Rb2Na2Cd2Te3Se [Pm, #6] by LDA -> calculated VBM–CBM gap 1.24 eV